First-principles data

r2SCAN ΔSCF on r2SCAN+rVV10 geometries predicts that a C atom (in a molecule with no bond to the surface; bonded to H and 2 C) of intact adsorbed 2,2,6,6-tetramethyl-3,5-heptanedione (enol) on β-Si3N4(0001) with 6.0 NH2 and 6.0 NH per nm² (coverage 0.67 per nm²) (remark: not checked against measurements) has a core-level C 1s binding-energy shift (relative to C bonded to H and 2 C in gaseous Hthd) of -0.65 eV, an initial-state part of the C 1s shift (relative to C bonded to H and 2 C in gaseous Hthd) of 0.10 eV and a final-state (screening) part of the C 1s shift (relative to C bonded to H and 2 C in gaseous Hthd) of -0.75 eV.
r2SCAN ΔSCF on r2SCAN+rVV10 geometries gives a C atom (in CHCuO2; bonded to H, 2 O and Cu) of the adsorbed product of the step O-Cu(hfac)* + HCOOH → O-Cu(O2CH)* + Hhfac (earlier: Cu(hfac)2 binds at O-H and loses hfac as Hhfac) on α-cristobalite SiO2(101) with 4.9 Q³ silanols/nm² (surface concentration Γ = 0.61 nm⁻²) (remark: not checked against measurements; the product may have lower forms; less sure, as electrons probably drifted into a level that the hole pulls down) a C 1s CLS (ref. C bonded to H and 2 O in HCOOH gas) of -1.22 eV and a final-state (screening) contribution to the C 1s binding-energy shift relative to C bonded to H and 2 O in gaseous HCOOH of -1.55 eV.
HSE06 ΔSCF on r2SCAN+rVV10 geometries predicts that a C atom (in C5H7O2; bonded to H and 2 C) of reacted acetylacetone (enol) (split into C5H7O2 (on Hf) and H (on O)) on bare amorphous HfO2 (coverage 0.84 per nm²) (remark: not checked against measurements; one small patch, and a learned potential made the glass; other products may be lower) has a C 1s core-level shift (CLS) referenced to the C with H and 2 C as bonded neighbors in an isolated Hacac molecule of 0.20 eV.
r2SCAN ΔSCF on r2SCAN+rVV10 geometries predicts that a C atom (in CH3; bonded to 3 H, and to Si of the surface) of reacted AlMe3 (split into C2H6AlBr (with Br from the slab, with no bond to the surface) and CH3 (on Si)) on Br–Si(100)(2×1) with one Si–Br bond per dimer atom (surface concentration Γ = 0.85 nm⁻²) (remark: not checked against measurements; other products may be lower) has a C 1s core-level shift with respect to C bound to 3 H and Al in gaseous TMA of -0.42 eV, an initial-state shift ΔE_init(C 1s) relative to C bonded to 3 H and Al in a free AlMe3 molecule of 1.76 eV and a final-state part of the C 1s binding-energy shift vs. C bonded to 3 H and Al in gas-phase TMA of -2.18 eV.